a shorted capacitor of tetragonal (P4mm) PbZr0.5Ti0.5O3 (001) between Rh(001) electrodes, 16 cation planes thick, ending in (Zr,Ti)O2 below and PbO above, ordered alloy, fcc Rh strained to fit the film, single domain, polarized away from the top interface, planes counted from the interface that the polarization points away from; r²SCAN+rVV10 (remark: not checked against measurements; the electrode is strained by up to 6.0%; an interface reacted); average cation charge from Bader analysis in cation layer 13: 1.40 e; average cation charge from Bader analysis in cation layer 14: 2.46 e; average cation charge from Bader analysis in cation layer 15: 1.39 e; average cation charge from Bader analysis in cation layer 16: 2.26 e